Calculated properties

formula, symmetry, case, method, remark, result
orthorhombic lutetium manganite, -, "Pb(Mn), 25% Pb", TASK, -, total spin moment per cell 11 μB; largest local spin magnetic moment μ_spin 3.801 μB
Al2SiO5, Pnnm, "Pb(Al) (5-fold site), 1 in 8", DFT (r2SCAN), -, total spin moment per cell 1 μB; largest local spin magnetic moment μ_spin 0.193 μB
Zn2HgCd2S5, Cm, "Vac(Zn)⁰ (site 1 of 2), 30-atom cell", hybrid DFT (HSE06), doubtful, total spin moment per cell 0.250 μB; largest local spin magnetic moment μ_spin 0.021 μB
YbCrO3, Pnma, "neutral Li interstitial, 40-atom cell", DFT (r2SCAN), 4f levels left out; 4f moments left out, total spin moment per cell 25 μB; largest local spin magnetic moment μ_spin 2.950 μB
PdCaF5, C2/c, "O(F) (site 1 of 3), 10% O", DFT (r2SCAN), -, total spin moment per cell 1 μB; largest local spin magnetic moment μ_spin 0.650 μB
zinc-blende ZnSe, -, "Ir(Zn), 1 in 16", DFT (LDA), -, total spin moment per cell 3 μB; largest local spin magnetic moment μ_spin 1.441 μB
Sb4Te3, R-3m, "Fe(Sb) (site 2 of 4), 1 in 32", r²SCAN+rVV10, "doubtful: the moment doesn't fit the electron count, so bands are partly filled on this k-mesh", total spin moment per cell 3.954 μB; largest local spin magnetic moment μ_spin 3.414 μB
calcium sulfate (CaSO4), P6422, "Ta(S), 1 in 6", AM05, -, total spin moment per cell 1 μB; largest local spin magnetic moment μ_spin 0.139 μB
BiInRbH, R3m, "Vac(Bi)⁰, 32-atom cell", hybrid DFT (HSE06), doubtful, total spin moment per cell 0.500 μB; largest local spin magnetic moment μ_spin 0.036 μB
calcium stannate (CaSnO3), P21/c, "N(O) (next to 1 Sn), 1 in 24", Hartree-Fock, -, total spin moment per cell 1 μB; largest local spin magnetic moment μ_spin 0.813 μB
delafossite CuInO2, R-3m, "P substituting for O, 1 in 14", DFT (r2SCAN), -, total spin moment per cell 1 μB; largest local spin magnetic moment μ_spin 0.117 μB
RuLi3O4, P2/c, "Vac(Li)⁰ (site 2 of 3), 32-atom cell", DFT (r2SCAN), -, total spin moment per cell 1 μB; largest local spin magnetic moment μ_spin 1.618 μB
rhombohedral TaBiBa2O6, -, "Ni(Bi), 1 in 4", hybrid DFT (HSE06), -, total spin moment per cell 3 μB; largest local spin magnetic moment μ_spin 1.822 μB
CdGe2O5, P-1, "Au substituting for Cd, 1 in 4", r²SCAN+rVV10, -, total spin moment per cell 1 μB; largest local spin magnetic moment μ_spin 0.533 μB
GaIn5P5As, P3m1, "Ge(P) (site 4 of 5), 1 in 20", r²SCAN+rVV10, "doubtful: the moment doesn't fit the electron count, so bands are partly filled on this k-mesh", total spin moment per cell 0.556 μB; largest local spin magnetic moment μ_spin 0.116 μB
At, -, "Te substituting for At in a sheet, 1 in 32", DFT-PBEsol, -, total spin moment per cell 1 μB; largest local spin magnetic moment μ_spin 0.285 μB
Ga5Al2P7, R3m, "neutral Li interstitial, 42-atom cell", BEEF-vdW, doubtful, total spin moment per cell 0.005 μB; largest local spin magnetic moment μ_spin 0.000 μB
MnCaSrSe3, Cmcm, "Ag(Mn), 1 in 6", TM, not the ground state, total spin moment per cell 24 μB; largest local spin magnetic moment μ_spin 4.138 μB
barium stannate (BaSnO3), Imma, "Ga(Sn), 1 in 6", DFT-PBEsol, doubtful, total spin moment per cell 0.124 μB; largest local spin magnetic moment μ_spin 0.020 μB
Ba4MnTaO8, Cmmm, "neutral Ba vacancy (site 1 of 2), 28-atom cell", mBEEF, -, total spin moment per cell 6 μB; largest local spin magnetic moment μ_spin 2.769 μB
BiSb3Se4Te2, -, "As(Te) (next to 1 Bi and 5 Sb) in a sheet, 1 in 4", PBEsol+D3(BJ), doubtful, total spin moment per cell 0.322 μB; largest local spin magnetic moment μ_spin 0.033 μB
distrontium cerate (Sr2CeO4), Pbam, "Na(Sr), 1 in 8", hybrid DFT (HSE06), -, total spin moment per cell 0.993 μB
Fr2AsCl5, I4mm, "S(Cl) (site 2 of 2), 1 in 20", DFT (r2SCAN), -, total spin moment per cell 1 μB; largest local spin magnetic moment μ_spin 0.222 μB
V2HfO6, C2/m, "Al(V), 1 in 6", DFT-PBEsol, -, total spin moment per cell 4 μB; largest local spin magnetic moment μ_spin 0.661 μB
Sn2KI5, Fmmm, "Al(Sn), 1 in 8", AM05, -, total spin moment per cell 1.001 μB; largest local spin magnetic moment μ_spin 0.194 μB
Cs2KRhCl6, Fm-3m, "neutral Cl vacancy, 40-atom cell", DFT (r2SCAN), -, total spin moment per cell 1 μB; largest local spin magnetic moment μ_spin 0.729 μB
Cu2AgPS4, Pmn21, "I(S) (site 2 of 3), 1 in 16", mTASK, -, total spin moment per cell 0.995 μB; largest local spin magnetic moment μ_spin 0.250 μB
h-BTO, -, "H(O) (site 1 of 2), 1 in 18", hybrid DFT (HSE06), doubtful, total spin moment per cell 0.500 μB; largest local spin magnetic moment μ_spin 0.140 μB
YAP (yttrium orthoaluminate), -, "Ta(Y), 1 in 8", DFT (r2SCAN), -, total spin moment per cell 2 μB; largest local spin magnetic moment μ_spin 1.115 μB
BaZrO3, I4/mcm, "C substituting for O (6-fold site), 4.17% C", WC, -, total spin moment per cell 2 μB; largest local spin magnetic moment μ_spin 1.147 μB
ferroferric oxide (Fe3O4), Fd-3m, "Br(Fe) (4-fold site), 1 in 12", HISS, -, total spin moment per cell 29 μB; largest local spin magnetic moment μ_spin 4.128 μB
ilmenite cadmium metastannate, -, "Cu(Sn), 1 in 8", LDA+U, -, total spin moment per cell 1 μB; largest local spin magnetic moment μ_spin 0.591 μB